DFT results

According to PBEsol, Sr4Ca4SiGe3 in I4mm has a G_VRH of 19.90 GPa, a VRH Young's modulus of 49.84 GPa, a maximum phonon frequency at Γ (simulation cell) of 248.2 cm^-1, an energy relative to the composition-weighted average of SrCaGe and SrCaSi in their P4/nmm forms of 0.116 meV/atom, a Poisson's ratio νH in the Hill approximation of 0.253 and a polycrystalline longitudinal sound velocity of 4.185 km/s. At the PET-MAD-S 1.6 (machine-learned potential) level, SrYAgSTe2 in Cmcm shows a G_VRH of 26.70 GPa, a VRH Young's modulus of 67.35 GPa, a Poisson's ratio νH in the Hill approximation of 0.261, a polycrystalline longitudinal sound velocity of 3.822 km/s, a vt (polycrystal) of 2.172 km/s and an elastic Debye temperature θD of 236.9 K. According to MACE-MPA-0 (machine-learned potential), Sc2GeO5 in C2/c has a G_VRH of 61.18 GPa, a VRH Young's modulus of 159.8 GPa, a Poisson's ratio νH in the Hill approximation of 0.306, a polycrystalline longitudinal sound velocity of 7.528 km/s, a vt (polycrystal) of 3.980 km/s and an elastic Debye temperature θD of 562.8 K. According to SevenNet-0 (machine-learned potential), RuCoCu in P-3m1 has a G_VRH of 39.40 GPa, a VRH Young's modulus of 110.8 GPa, an elastic stiffness constant C11 of 317.5 GPa, an elastic stiffness constant C12 of 205.7 GPa, an elastic stiffness constant C13 of 118.4 GPa and an elastic stiffness constant C33 of 272.9 GPa. According to PET-OMat-S (machine-learned potential), NiAuSn8Sb10 in Cmmm has a G_VRH of 15.49 GPa, a VRH Young's modulus of 42.22 GPa, a maximum phonon frequency at Γ (simulation cell) of 233.7 cm^-1, a Poisson's ratio νH in the Hill approximation of 0.363, a polycrystalline longitudinal sound velocity of 3.162 km/s and a vt (polycrystal) of 1.466 km/s. According to PET-OMAD-S+D3(BJ) (machine-learned potential), TeS in C2 (remark: doubtful: it relaxed to a cell whose proportions differ from the given one's by over 8%) has a G_VRH of 16.53 GPa, a VRH Young's modulus of 42.53 GPa and a Poisson's ratio νH in the Hill approximation of 0.286. According to PET-OMat-S (machine-learned potential), HfZr7Fe2Ni2As4 in Cm has a G_VRH of 65.74 GPa, a VRH Young's modulus of 169.5 GPa, a maximum phonon frequency at Γ (simulation cell) of 265.8 cm^-1, an energy relative to the composition-weighted average of Zr4FeNiAs2 and Hf4FeNiAs2 in their Pm forms of -2.384 meV/atom, a Poisson's ratio νH in the Hill approximation of 0.289 and a polycrystalline longitudinal sound velocity of 5.309 km/s. At the PET-OMAD-S (machine-learned potential) level, Ag4Al3GaSe8 in P1 shows a G_VRH of 16.61 GPa, a VRH Young's modulus of 45.44 GPa, a maximum phonon frequency at Γ (simulation cell) of 362.3 cm^-1, an energy relative to the composition-weighted average of AgAlSe2 and AgGaSe2 in their Pna21 forms of 0.650 meV/atom, a Poisson's ratio νH in the Hill approximation of 0.368 and a polycrystalline longitudinal sound velocity of 3.905 km/s. According to PET-OMat-S (machine-learned potential), SrCuMnGe2 in I-4m2 has a G_VRH of 42.94 GPa, a VRH Young's modulus of 105.2 GPa, an elastic stiffness constant C11 of 122.8 GPa, an elastic stiffness constant C12 of 22.13 GPa, an elastic stiffness constant C13 of 44.26 GPa and an elastic stiffness constant C33 of 106.3 GPa. According to PET-OMat-S (machine-learned potential), ZrHf2Se in Cmcm has a G_VRH of 47.06 GPa, a VRH Young's modulus of 124.4 GPa, a maximum phonon frequency at Γ (simulation cell) of 206.6 cm^-1, a Poisson's ratio νH in the Hill approximation of 0.321, a polycrystalline longitudinal sound velocity of 4.086 km/s and a vt (polycrystal) of 2.096 km/s. According to PET-OMAD-S (machine-learned potential), MgPbSnSe3 in P3m1 has a G_VRH of 25.23 GPa, a VRH Young's modulus of 65.30 GPa, an elastic stiffness constant C11 of 80.32 GPa, an elastic stiffness constant C12 of 31.20 GPa, an elastic stiffness constant C13 of 43.27 GPa and an elastic stiffness constant C33 of 80.35 GPa. At the Stillinger-Weber (force field) level, CdHg4S2Se3 in I-4m2 shows a G_VRH of 23.22 GPa, a VRH Young's modulus of 61.26 GPa, an elastic stiffness constant C11 of 90.16 GPa, an elastic stiffness constant C12 of 34.37 GPa, an elastic stiffness constant C13 of 44.60 GPa and an elastic stiffness constant C33 of 80.83 GPa. According to SevenNet-0 (machine-learned potential), Zr2Ni4ZnAl in P-3m1 has a G_VRH of 35.95 GPa, a VRH Young's modulus of 99.98 GPa, an elastic stiffness constant C11 of 194.8 GPa, an elastic stiffness constant C12 of 131.1 GPa, an elastic stiffness constant C13 of 122.2 GPa and an elastic stiffness constant C33 of 231.9 GPa. According to PBEsol, K2CdSbH in P21/m has a G_VRH of 10.63 GPa, a VRH Young's modulus of 26.81 GPa, a Poisson's ratio νH in the Hill approximation of 0.261, a polycrystalline longitudinal sound velocity of 2.981 km/s and a vt (polycrystal) of 1.694 km/s. According to SevenNet-0 (machine-learned potential), Nb5Mo4Fe in P4/mmm has a G_VRH of 33.11 GPa, a VRH Young's modulus of 94.63 GPa, an elastic stiffness constant C11 of 278.9 GPa, an elastic stiffness constant C12 of 188.5 GPa, an elastic stiffness constant C13 of 197.3 GPa and an elastic stiffness constant C33 of 280.8 GPa. According to MACE-MPA-0+D3(BJ) (machine-learned potential), Sc2AgAuSn2S8 in Imm2 has a G_VRH of 19.63 GPa, a VRH Young's modulus of 54.69 GPa, a maximum phonon frequency at Γ (simulation cell) of 360.9 cm^-1, an energy relative to the composition-weighted average of ScAgSnS4 and ScAuSnS4 in their Imma forms of -2.211 meV/atom, a Poisson's ratio νH in the Hill approximation of 0.393 and a polycrystalline longitudinal sound velocity of 4.779 km/s. According to HSE06, Ba3CaO4 in Pm-3m has a G_VRH of 42.57 GPa, a VRH Young's modulus of 108.7 GPa, a Poisson's ratio νH in the Hill approximation of 0.277, a polycrystalline longitudinal sound velocity of 5.028 km/s, a vt (polycrystal) of 2.793 km/s and an elastic Debye temperature θD of 343.3 K. According to PET-OMat-S (machine-learned potential), InGa4AsSb4 in R3m has a G_VRH of 25.68 GPa, a VRH Young's modulus of 64.43 GPa, an elastic stiffness constant C11 of 80.14 GPa, an elastic stiffness constant C12 of 26.26 GPa, an elastic stiffness constant C13 of 22.57 GPa and an elastic stiffness constant C33 of 90.94 GPa. At the HSE06 level, BaSr2Zn3O6 in C2 shows a G_VRH of 35.45 GPa, a VRH Young's modulus of 94.68 GPa, an energy relative to the composition-weighted average of BaZnO2 and SrZnO2 in their P3121 forms of 1.350 meV/atom, a Poisson's ratio νH in the Hill approximation of 0.336, a polycrystalline longitudinal sound velocity of 5.196 km/s and a vt (polycrystal) of 2.585 km/s. According to PBEsol, ScInN2 in Pmma has a G_VRH of 116.9 GPa, a VRH Young's modulus of 292.1 GPa, a Poisson's ratio νH in the Hill approximation of 0.249, a polycrystalline longitudinal sound velocity of 7.299 km/s and a vt (polycrystal) of 4.217 km/s. At the MACE-MPA-0 (machine-learned potential) level, Sr2AgGe2 in C2/m shows a G_VRH of 20.47 GPa, a VRH Young's modulus of 49.76 GPa, a Poisson's ratio νH in the Hill approximation of 0.216, a polycrystalline longitudinal sound velocity of 3.289 km/s, a vt (polycrystal) of 1.980 km/s and an elastic Debye temperature θD of 216.7 K. At the PET-MAD-S 1.6 (machine-learned potential) level, Pb7Ga2 in P-31m shows a G_VRH of 4.78 GPa, a VRH Young's modulus of 13.83 GPa, an elastic stiffness constant C11 of 52.64 GPa, an elastic stiffness constant C12 of 40.68 GPa, an elastic stiffness constant C13 of 36.40 GPa and an elastic stiffness constant C33 of 57.79 GPa. According to HSE06, LuScC3N6 in R3 has a G_VRH of 30.11 GPa, a VRH Young's modulus of 80.13 GPa, an energy relative to the composition-weighted average of Lu2C3N6 and Sc2C3N6 in their R32 forms of 0.832 meV/atom, a Poisson's ratio νH in the Hill approximation of 0.331, a polycrystalline longitudinal sound velocity of 5.803 km/s and a vt (polycrystal) of 2.918 km/s. According to SevenNet-l3i5 (machine-learned potential), BaSc2Ni9 in R-3m has a G_VRH of 42.50 GPa, a VRH Young's modulus of 114.5 GPa, an elastic stiffness constant C11 of 170.1 GPa, an elastic stiffness constant C12 of 100.3 GPa, an elastic stiffness constant C13 of 95.57 GPa and an elastic stiffness constant C33 of 208.3 GPa. According to rVV10, InGa5TeSe5 in Cm has a G_VRH of 15.30 GPa, a VRH Young's modulus of 39.00 GPa and a Poisson's ratio νH in the Hill approximation of 0.274. At the EAM (force field) level, AgAu5Cu10 in Immm shows a G_VRH of 24.52 GPa, a VRH Young's modulus of 68.82 GPa, a maximum phonon frequency at Γ (simulation cell) of 212.6 cm^-1, an energy relative to the composition-weighted average of Au3Cu5 and Ag3Cu5 in their Cmmm forms of -2.191 meV/atom, a Poisson's ratio νH in the Hill approximation of 0.404 and a polycrystalline longitudinal sound velocity of 3.434 km/s. According to PET-OMat-S (machine-learned potential), BaZnTiSe4 in P4/nbm has a G_VRH of 13.35 GPa, a VRH Young's modulus of 33.84 GPa, an elastic stiffness constant C11 of 41.54 GPa, an elastic stiffness constant C12 of 13.79 GPa, an elastic stiffness constant C13 of 12.39 GPa and an elastic stiffness constant C33 of 60.69 GPa. At the PBEsol level, Cd4STe3 in Pmn21 shows a G_VRH of 14.44 GPa, a VRH Young's modulus of 39.16 GPa and a Poisson's ratio νH in the Hill approximation of 0.356. According to PBEsol, In4GaAsSb4 in Imm2 has a G_VRH of 22.70 GPa, a VRH Young's modulus of 58.54 GPa, a Poisson's ratio νH in the Hill approximation of 0.289, a hardness (Vickers, empirical estimate) of 3.427 GPa, a polycrystalline longitudinal sound velocity of 3.682 km/s and a vt (polycrystal) of 2.004 km/s. According to PET-MAD-S 1.6 (machine-learned potential), Ba2CN2Br2 in C2/m has a G_VRH of 11.87 GPa, a VRH Young's modulus of 31.99 GPa, a Poisson's ratio νH in the Hill approximation of 0.347, a polycrystalline longitudinal sound velocity of 3.471 km/s, a vt (polycrystal) of 1.681 km/s and an elastic Debye temperature θD of 188.0 K. At the PET-OMat-S+D3(BJ) (machine-learned potential) level, AlInGa4Te3S3 in Cm shows a G_VRH of 17.29 GPa, a VRH Young's modulus of 42.69 GPa, a maximum phonon frequency at Γ (simulation cell) of 435.4 cm^-1, an energy relative to the composition-weighted average of In2Ga4Te3S3 and Al2Ga4Te3S3 in their Cm forms of -15.96 meV/atom and a Poisson's ratio νH in the Hill approximation of 0.235. According to PET-OMAD-S (machine-learned potential), Pd6In5Sn3 in Cm has a G_VRH of 16.39 GPa, a VRH Young's modulus of 46.48 GPa, a maximum phonon frequency at Γ (simulation cell) of 204.3 cm^-1, an energy relative to the composition-weighted average of Pd3In4 and Pd3Sn4 in their C2/m forms of -12.88 meV/atom, a Poisson's ratio νH in the Hill approximation of 0.418 and a polycrystalline longitudinal sound velocity of 3.595 km/s.